DFT results

With HSE06, we obtain for F on O's site next to Y on Hf's site in monoclinic HfO2 in P21/c (charge +1, spin 1/2, on the O site with 3 Hf at a mean 2.08 Å, about C1 symmetry, nucleus: O with 3 Hf at 2.06 to 2.17 Å, 2.51 Å from the atom with the most spin) a principal ¹⁷O hyperfine value (smallest in size) of -0.13 MHz, a principal ¹⁷O hyperfine value (middle in size) of -0.21 MHz, a principal ¹⁷O hyperfine value (largest in size) of -87.7 MHz and a core-polarization part of the isotropic ¹⁷O hyperfine coupling of 24.9 MHz.
Calculations on a substitutional Rh impurity at the Zr site (Rh_Zr) in monoclinic zirconium(IV) oxide (charge 0, spin 1/2, about C1 symmetry, nucleus: O with 1 Rh at 1.96 Å and 2 Zr at 2.07 to 2.10 Å, 1.96 Å from the atom with the most spin) with HSE06 yield a principal ¹⁷O hyperfine value (smallest in size) of -1.66 MHz, a principal ¹⁷O hyperfine value (middle in size) of -2.38 MHz, a principal ¹⁷O hyperfine value (largest in size) of 4.46 MHz and a core-polarization part of the isotropic ¹⁷O hyperfine coupling of -2.54 MHz.